First-principles data

According to r2SCAN+rVV10, Tl2YUSe4 (No. 10) has a hole effective mass along the b axis of 0.29 m_0.
According to r²SCAN, Ti2Pt2Au (No. 127) has a DOS at E_F of 0.70 per eV per atom.
According to r²SCAN, Y2Ti4Al3N3 (No. 15) has an average Y Bader charge of 1.63 e, an average Ti Bader charge of 1.38 e, an average Al Bader charge of -1.01 e and an average N Bader charge of -1.92 e.
According to r²SCAN, FeRuRh3 (No. 11) has a V_zz at the Fe nucleus of 0.80 ×10²¹ V/m², an asymmetry parameter of the electric field gradient at Fe of 0.60, a V_zz at the Ru nucleus of 0.63 ×10²¹ V/m², an asymmetry parameter of the electric field gradient at Ru of 0.41, a magnitude of C_Q(Ru) of 7.03 MHz and a max. NQR freq. (Ru) of 2.04 MHz.
According to r2SCAN+U, CuNiTeO6 (No. 102) has a μ_0M_s of 0.13 T and a spin polarisation at the Fermi level of -100 %.
According to HSE06, NaLi2PbF8 (No. 10) has a largest unsigned sphere-projected magnetic moment among fluorine sites of 0.49 Bohr magnetons.
According to r²SCAN, Sr2Ni4AlGe3 (No. 115) has an imaginary dielectric function ε_2 (interband only) at 3 eV of 7.5 and an imaginary dielectric function ε_2 (interband only) at 5 eV of 5.9.
At the HSE06 level, MnPS4 (P-1) shows a theoretical direct gap E_g^dir of 1.33 eV.
According to HSE06, Ra2CdRuO6 (Fm-3m) has a theoretical band gap of 1.03 eV.
According to r²SCAN, Ba2AgZn4Ga3 (No. 115) has a reflectivity for light of wavelength 450 nm of 53 %, a reflectivity for light of wavelength 550 nm of 59 %, a reflectivity for light of wavelength 633 nm of 62 % and a reflectivity for light of wavelength 650 nm of 62 %.
At the r2SCAN+rVV10 level, C10H8I3N2Sb (P-1) shows a theoretical band gap of 1.70 eV.
At the r²SCAN level, La3Pd2Ga2 (No. 57) shows a DOS at E_F of 0.58 per eV per atom.
At the r²SCAN level, perovskite YGaO3 shows an average Y Bader charge of 2.25 e, an average Ga Bader charge of 1.99 e and an average O Bader charge of -1.41 e.
At the HSE06 level, C28H14Cl2N4 (No. 2) shows a theoretical band gap of 0.38 eV.
According to r²SCAN, Sr2Os3B5 (No. 5) has a V_zz at the Sr nucleus of -8.80 ×10²¹ V/m², an asymmetry parameter of the electric field gradient at Sr of 0.28, a magnitude of C_Q(Sr) of 64.9 MHz and a max. NQR freq. (Sr) of 10.7 MHz.
According to r2SCAN+rVV10 shifted to the HSE06 gap, InTe (C2/m) has a refractive index along the c axis at 589 nm of 3.91, a refractive index n along [010] at λ = 589 nm of 4.48 and a refractive index at 589 nm normal to the bc plane of 5.76.
At the HSE06 level, AgAuF4 (No. 15) shows a theoretical direct gap E_g^dir of 3.18 eV, a theoretical band-gap energy (incl. SOC) of 3.24 eV and a theoretical smallest direct gap including spin–orbit coupling (SOC) of 3.24 eV.
According to r²SCAN, Sc4Co3Al16 (No. 123) has a G of 72.8 GPa, an elastic modulus (E) of 178 GPa, a ν of 0.22, a density of 3.52 g/cc, a bulk modulus B of 106 GPa and a universal anisotropy of 0.18.
At the r²SCAN level, TiMn4Al3 (No. 123) shows an elastic constant C11 of 101 GPa, an elastic constant C12 of 98.8 GPa, an elastic constant C13 of 69.8 GPa, an elastic constant C33 of 141 GPa, an elastic constant C44 of 106 GPa and an elastic constant C66 of 110 GPa.
At the r²SCAN level, YFe2Si2 (No. 139) shows an imaginary dielectric function ε_2 (interband only) at 0.5 eV of 40, an imaginary dielectric function ε_2 (interband only) at 0.75 eV of 31, an imaginary dielectric function ε_2 (interband only) at 1 eV of 25, an imaginary dielectric function ε_2 (interband only) at 1.25 eV of 22, an imaginary dielectric function ε_2 (interband only) at 1.5 eV of 20 and an imaginary dielectric function ε_2 (interband only) at 2 eV of 15.
According to r²SCAN, La2AgSn (No. 225) has a theoretical band-gap energy (incl. SOC) of 0.00 eV.
According to r²SCAN, Ba2Pt3AgZn4 (No. 115) has a plasma energy of 3.89 eV, a Fermi-surface rms average of v_F of 5.88 ×10⁵ m/s, a ρ_0λ product of 20.9 ×10⁻¹⁶ Ω m², a minimum unscreened plasma frequency of 2.92 eV, a Drude plasma energy (maximum over directions) of 4.30 eV and a ρλ along the most favorable axis of 17.4 ×10⁻¹⁶ Ω m².
According to r²SCAN, Y3Mg2RhIr2Sn (No. 38) has a plasma energy of 2.97 eV, a Fermi-surface rms average of v_F of 3.47 ×10⁵ m/s, a ρ_0λ product of 21.0 ×10⁻¹⁶ Ω m², a minimum unscreened plasma frequency of 2.14 eV, a Drude plasma energy (maximum over directions) of 3.79 eV and a ρλ along the most favorable axis of 13.2 ×10⁻¹⁶ Ω m².
According to r2SCAN+rVV10, C11H14O3 (No. 1) has an average C Bader charge of 0.26 e, an average H Bader charge of 0.05 e and an average O Bader charge of -1.16 e.